MgZn<sub>2</sub>Se<sub>3</sub> (Imm2) by PET-OMAD-S (machine-learned potential) => shear modulus (Hill average) 22.04 GPa, Young's modulus (Hill average) 58.44 GPa, Poisson's ratio (Hill average) 0.326, longitudinal speed of sound in a polycrystal 4.308 km/s, transverse speed of sound in a polycrystal 2.189 km/s, elastic Debye temperature 254.7 K
NaAlGeO4 (I-4) by SevenNet-l3i5 (machine-learned potential) => shear modulus (Hill average) 27.96 GPa, Young's modulus (Hill average) 70.71 GPa, elastic constant C11 90.13 GPa, elastic constant C12 25.21 GPa, elastic constant C13 39.15 GPa, elastic constant C33 64.93 GPa
Ba<sub>5</sub>SrO<sub>2</sub>Se<sub>4</sub> (C2/m) by SevenNet-l3i5 (machine-learned potential) => shear modulus (Hill average) 17.18 GPa, Young's modulus (Hill average) 44.27 GPa, Poisson's ratio (Hill average) 0.288, longitudinal speed of sound in a polycrystal 3.442 km/s, transverse speed of sound in a polycrystal 1.878 km/s, elastic Debye temperature 196.7 K
Sr<sub>7</sub>MgSi<sub>4</sub> (P-43m) by PBEsol (remark: doubtful: two programs disagree under PBEsol) => shear modulus (Hill average) 6.33 GPa, Young's modulus (Hill average) 17.81 GPa, Poisson's ratio (Hill average) 0.407
Hf2ZrVN4 (Pmmm) by SevenNet-l3i5 (machine-learned potential) => shear modulus (Hill average) 103.4 GPa, Young's modulus (Hill average) 272.6 GPa, Poisson's ratio (Hill average) 0.318, longitudinal speed of sound in a polycrystal 6.140 km/s, transverse speed of sound in a polycrystal 3.169 km/s, elastic Debye temperature 472.2 K
zinc-blende AlAs (F-43m), at 1.5 GPa by PBEsol => shear modulus (Hill average) 39.46 GPa, Young's modulus (Hill average) 101.4 GPa, elastic constant C11 113.6 GPa, elastic constant C12 61.12 GPa, elastic constant C44 51.89 GPa [experiment: AlAs (F-43m) at ambient pressure: shear modulus 42.4 GPa, Young's modulus 116 GPa; AlAs (cubic, F-43m) at ambient pressure: C44 59.4 GPa (298 K); AlAs (zincblende, F-43m) at ambient pressure: C11 119.9 GPa, C12 57.5 GPa]
CdZn<sub>3</sub>S<sub>3</sub>Se (P3m1) by PET-OMAD-S (machine-learned potential) => shear modulus (Hill average) 26.59 GPa, Young's modulus (Hill average) 70.51 GPa, elastic constant C11 103.1 GPa, elastic constant C12 51.33 GPa, elastic constant C13 43.35 GPa, elastic constant C33 125.2 GPa
Ti<sub>4</sub>AuInC<sub>2</sub> (P-6m2) by SevenNet-0 (machine-learned potential) => shear modulus (Hill average) 54.89 GPa, Young's modulus (Hill average) 143.5 GPa, elastic constant C11 193.2 GPa, elastic constant C12 82.82 GPa, elastic constant C13 87.72 GPa, elastic constant C33 218.3 GPa
Zr<sub>3</sub>HfN<sub>2</sub> (Amm2) by PET-MAD-S 1.6 (machine-learned potential) => shear modulus (Hill average) 76.39 GPa, Young's modulus (Hill average) 198.1 GPa, Poisson's ratio (Hill average) 0.297, longitudinal speed of sound in a polycrystal 5.625 km/s, transverse speed of sound in a polycrystal 3.025 km/s, elastic Debye temperature 399.7 K
CaAg2Te2 (P-3m1) by PET-OMAD-S+D3(BJ) (machine-learned potential) => shear modulus (Hill average) 13.40 GPa, Young's modulus (Hill average) 37.21 GPa, elastic constant C11 83.23 GPa, elastic constant C12 47.67 GPa, elastic constant C13 40.64 GPa, elastic constant C33 76.39 GPa
lutetium orthoaluminate (LuAlO<sub>3</sub>) (P2<sub>1</sub>/m) by PET-OMAD-S (machine-learned potential) => shear modulus (Hill average) 33.34 GPa, Young's modulus (Hill average) 91.33 GPa, Poisson's ratio (Hill average) 0.370, longitudinal speed of sound in a polycrystal 5.037 km/s, transverse speed of sound in a polycrystal 2.291 km/s, elastic Debye temperature 326.4 K
AgNbMoAl (P4mm) by MACE-MPA-0 (machine-learned potential) => shear modulus (Hill average) 44.25 GPa, Young's modulus (Hill average) 116.7 GPa, elastic constant C11 164.5 GPa, elastic constant C12 105.9 GPa, elastic constant C13 72.07 GPa, elastic constant C33 144.6 GPa